At the RPBE//r2SCAN+rVV10 level, the reaction 1/2 F2(g) → F(surface) on F adsorbed on clean Ge(100)-p(2×2) with tilted dimers, 6.3 atoms/nm² (1.28 nm² supercell) (remark: r2SCAN+rVV10 missed its lab check on metals) shows an integral reaction energy at this coverage, averaged from zero coverage of -3.28 eV and an average reaction energy from 4.7 per nm² to this coverage of -3.18 eV.